{"formula": "(101) surface of α-cristobalite SiO2 with 4.9 Q³ silanols/nm²", "case": "band of the Si-O stretch of OH bonded to Hf and Si (mixed with the motion of the slab's own bonds; one mode per cell) at the reacting site after the step O-H* + HfBr4 → O-HfBr3* + HBr, 1.6 nm² cell", "xc": "DFT (PBEsol)", "remark": "the product may have lower forms", "average interatomic distance in the bonds that stretch [Å]": 1.687}
{"formula": "clean Si(111)-2×2 with adatoms", "case": "band of the symmetric Si-H stretch of SiH3 bonded to Si (2 modes per cell) at the reacting site after the step Si2H6(g) → SiH3* + SiH3* (at an adatom and the nearest rest atom (bare Si and bare Si)), 1.5 nm² cell", "xc": "rev-vdW-DF2", "remark": "the product may have lower forms", "average interatomic distance in the bonds that stretch [Å]": 1.497}